DFT results

a free-standing (101) film of 6 cation layers cut from tetragonal (P42/nmc) ZrO2, indexed on a 3.6 × 3.6 × 5.2 Å cell, bare, doped with 1 Hf for Zr per 45 Å² cell, dopants in the middle layers
functional: r²SCAN+rVV10
remark: not checked against measurements
solution energy (taking up monoclinic HfO2 and giving off monoclinic ZrO2): 0.074 eV per Hf
magnitude of the doping-induced change in the vacuum-level step: 0.00 eV